Simulation summary

## wurtzite GaN (P63mc), Li on Ga's site next to interstitial H, net spin 1 μB at charge 0 and 0 μB at charge -1
DD-r²SCAN results
acceptor ionization energy (0/1−): 0.83 eV
transition level ε(0/1−) measured down from the CBM: 2.86 eV

## h-BN (No. 194), interstitial Mn (Mn_i)
r²SCAN+rVV10 with HSE06 band edges results
remark: a lower state may be missing; less sure for a partly filled d or f shell; the host's gap may be too narrow
transition level ε(1+/0) measured from the VBM: 3.30 eV
donor ionization energy (1+/0): 2.21 eV
acceptor ionization energy (0/1−): 5.15 eV
transition level ε(0/1−) measured down from the CBM: 0.37 eV

## diamond cubic Si (Fd-3m), Cr on Si's site
DFT-HSE06 results
remark: may be too deep; less sure for a partly filled d or f shell; this method missed its lab check
acceptor ionization energy (0/1−): 0.91 eV
transition level ε(0/1−) measured down from the CBM: 0.23 eV

## 4H-SiC (P63mc), Ti on C's site, on the 2b site with 4 Si neighbours at a mean 1.88 Å
DFT-HSE06 results
remark: less sure for a partly filled d or f shell; a charge may not be stable; the host's gap may be too narrow; this method missed its lab check
transition level ε(3+/2+) measured from the VBM: 0.16 eV
transition level ε(3+/2+) measured down from the CBM: 2.98 eV

## 3R-InSe, interstitial Si (Si_i)
r²SCAN+rVV10 with HSE06 band edges results
remark: a lower state may be missing
transition level ε(2+/0) measured from the VBM: 0.68 eV
transition level ε(2+/0) measured down from the CBM: 0.47 eV

## cubic BAs, interstitial W (W_i)
G0W0 from r²SCAN + r²SCAN relaxation energies results
remark: a lower state may be missing; spin-orbit coupling matters here, and is left out; less sure for a partly filled d or f shell; not converged with the cell's size; not checked against measurements
transition level ε(1+/0) measured from the VBM: 0.80 eV

## interstitial N inside the layer of free-standing monolayer MoSi2N4
r²SCAN+rVV10+SOC results
remark: the same atoms are lower as another defect; such values missed their lab check
transition level ε(1+/0) measured from the VBM: 0.03 eV
donor ionization energy (1+/0): 1.87 eV
ε(+1/0) vs. vacuum: -5.44 eV
acceptor ionization energy (0/1−): 0.87 eV
transition level ε(0/1−) measured down from the CBM: 1.03 eV
ε(0/-1) vs. vacuum: -4.60 eV

## HfO2 (Pca21), C on O's site, on the 4a site with 4 Hf + 3 O neighbours at a mean 2.33 Å
G0W0 from r²SCAN + r²SCAN relaxation energies results
remark: the host's gap may be too narrow; not converged with the cell's size; not checked against measurements
transition level ε(1−/2−) measured from the VBM: 3.20 eV